According to LDA (VWN), a ScZr$_{3}$Cu$_{4}$(110) slab in P4/mmm (11.3 Å film) has a density of states within about 0.2 eV of the Fermi level of 1.194 states/eV per atom.
At the PBEsol level, a (001)-oriented slab of Pd$_{6}$NiAl$_{2}$ (about 12 Å thick ({110} on the underlying tetragonal axes), with In for the outermost Al) shows a density of states within about 0.2 eV of the Fermi level of 0.648 states/eV per atom.
According to r²SCAN, Ag$_{3}$Sn in I4/mmm has a density of states within about 0.4 eV of the Fermi level of 0.267 states/eV per atom.
At the vdW-DF2 level, Ga2Al4N5P in P3m1 shows a density of states within about 0.4 eV of the Fermi level of 0.044 states/eV per atom.
According to HSE06, Ge$_{3}$Si in P2$_{1}$/m has a lattice constant a of 6.861 Å, a lattice constant b of 3.965 Å, a lattice constant c of 13.01 Å, a density of 4.617 g/cm³, a mean distance to the nearest neighbour of 2.408 Å and a β of the conventional cell of 90.01 °.
According to TASK, an atomically thin sheet of GeP in P$\bar{3}$m1 (1 layer) has an electron affinity of 4.15 eV.
According to r²SCAN, LaFeCN in P4/nmm has a lattice constant a of 3.616 Å, a lattice constant c of 7.455 Å, a density of 7.520 g/cm³, a mean distance to the nearest neighbour of 1.884 Å and a shortest distance between two atoms of 1.459 Å.
According to HSE06, the (11-20) surface of Sc3HfSn2C2 in P3m1 (8.3 Å film) (remark: doubtful: it includes the strain energy of another functional's geometry) has a surface energy of 1.82 J/m2.